[PW91] FeCoPd2 (Cmmm, #65): density of electronic states g(E) within roughly 0.2 eV on either side of the Fermi level = 0.934 states/eV per atom, ⟨vF⟩ = 2.964 10⁵ m/s, degree of spin polarisation around EF = -70.08 %, largest atomic spin magnetic moment = 3.042 Bohr magnetons
[GFN1-xTB (tight binding)] Ge4Si (Imma), -1.5% biaxial strain in the (010) plane: average volume per atom = 23.4 A^3/atom
[PBEsol] Sr2ZrHfO6 (Amm2, #38), under an applied pressure of 6 GPa (remark: doubtful): directional harmonic mean hole mass ⟨1/mh*⟩⁻¹ = 1.254 m0
[vdW-DF] NaAuTe (P6_3/mmc, #194) (remark: without LO-TO splitting): ω_max(Γ) = 166 cm^-1
[LDA] PbCd2F6 (I4/mmm, #139): directional harmonic mean hole mass ⟨1/mh*⟩⁻¹ = 3.785 m0
[PBE] HfZr2SiO8 (I-4, #82), keeping the HfZr2TiO8 lattice: calculated energy band gap = 3.93 eV
[PBE] ZrTi2N3 (Immm), -1% uniaxial strain along [010]: average volume per atom = 10.5 A^3/atom
[PBE] YScAlN3 (C2/m, #12), -1.2% [001] uniaxial strain: cell length a = 10.57 angstrom, b-axis length = 3.235 angstrom, c = 8.952 angstrom, mass density = 4.830 g/cm3, average nearest-neighbor distance = 2.155 angstrom, min. Y–1NN distance = 2.300 angstrom
[PET-OMat-S (machine-learned potential)] NiRu (P4/mmm), on the lattice of NiFe: single-crystal elastic constant C44 = 247.8 GPa, Voigt-Reuss-Hill Poisson ratio ν_VRH = 0.324, longitudinal acoustic velocity (polycrystalline average) = 7.237 km/s, polycrystalline shear wave velocity = 3.695 km/s, θD^el = 551.0 K
[MACE-MPA-0 (machine-learned potential)] NiAgPt2 (R-3m): E_form = -0.03 eV/atom
[r2SCAN] zinc-blende ZnSe (F-43m), +3.6% biaxial strain in the (001) plane, other dimensions held: directional harmonic mean hole mass ⟨1/mh*⟩⁻¹ = 0.281 m0, E_strain = 22.31 meV/atom, ⟨σ∥⟩ (tension positive) = 4.446 GPa [experiment: unstrained ZnSe (F-43m): hole mass = 0.6 m_e (density-of-states)]
[PBE] Ti3NbO8 (P2/m): avg. NN distance at the Nb site (6 neighbors) = 2.027 angstrom
[PBE] ZrGeSiO6 (P2, #3): E_form = -2.54 eV/atom
[PBEsol] α-germanium telluride, +2.4% axial strain along [0001] at fixed cross-section (remark: without LO-TO splitting): ω_max(Γ) = 133 cm^-1 [experiment: unstrained GeTe (rhombohedral, R3m): highest zone-centre phonon = 122 cm⁻¹ (A1 mode, Raman)]
[PBE] In4GaAl3N8 (Cm, #8), +1% biaxial strain in (001), no Poisson relaxation: average nearest-neighbor distance = 1.998 angstrom, min. Ga–1NN distance = 1.991 angstrom, distance from Ga to its farthest first-shell neighbor = 2.126 angstrom
[PBE] GeSiCSn (P3m1, #156): E_form = 0.44 eV/atom